Tl2Sn2TeS4 in C2/c, #15, (110) slab by r2SCAN+rVV10 → VBM depth below vacuum 5.65 eV
BeGeP2 in Pmc2_1, #26 by r²SCAN → formation energy from the elements -0.32 eV/atom
MgAuZn in P4/nmm, #129, (001) slab by r²SCAN → surface energy γ 0.77 J/m2
nitryl fluoride (NO2F) in C2/c, #15 by r2SCAN+rVV10 → volumetric mass density 2.13 g/cc, formation energy ΔEcp relative to the most competing phases -133 meV/atom, cohesive energy 3.37 eV/atom [experiment: NO2F (solid): density 1.92 g/cm³]
LaCdGaTiO6 in Pc, #7 by r2SCANh → formation energy from the elements -2.77 eV/atom
Pb2MgMnS2Br4 in P21/c by r2SCAN+U+rVV10 → formation energy from the elements -1.16 eV/atom
iron orthovanadate (FeVO4) in C2/m, #12, (001) slab by r2SCAN+U → VBM depth below vacuum 6.74 eV
ScTi2Ru3 in P4/mmm, (213) surface by r²SCAN → surface energy γ 2.69 J/m2
ZrPtGe in Pnma by r²SCAN → volumetric mass density 11.60 g/cc, cohesive energy 6.15 eV/atom, N(EF) 0.067 per eV per atom
V2SiO5 in P-1, #2 by r²SCAN → volumetric mass density 4.21 g/cc, formation energy ΔEcp relative to the most competing phases 19 meV/atom, cohesive energy 6.30 eV/atom
MgCd3Te4 in Amm2 by HSEsol, of the electrons alone, at long wavelengths → refractive index anisotropy (Δn) 0.008, refractive index (RI) 2.558
Pd3Te2 in Cmcm, #63 by r²SCAN → volumetric mass density 9.62 g/cc, formation energy ΔEcp relative to the most competing phases 63 meV/atom, cohesive energy 3.70 eV/atom, N(EF) 0.52 per eV per atom [experiment: density 9.87 g/cm³ (Rh3Te2 type, X-ray density, X-ray diffraction)]
YHg2 in P6/mmm by r²SCAN → volumetric mass density 11.38 g/cc, formation energy ΔEcp relative to the most competing phases 8 meV/atom, cohesive energy 2.18 eV/atom, N(EF) 0.52 per eV per atom
Ba4SrGe2N6 in Cc, #9 by r²SCAN → formation energy from the elements -0.75 eV/atom
Sr3Ca2YAlSn5O18 in P2_1/m, #11 by HSEsol → calculated band gap Eg 4.39 eV
Y3Sb5O12 in I-43m, #217 by r²SCAN → modulus of rigidity 47 GPa, elastic modulus 116 GPa